Computed values

[DFT-PBEsol] monoclinic WNb2VO8 in Pm: volume per atom = 11.0 Å^3/atom
[EAM (force field)] tetragonal Fe2Pt3Ni3 in P4mm, [001] axis strained uniaxially by -2%: volume per atom = 12.2 Å^3/atom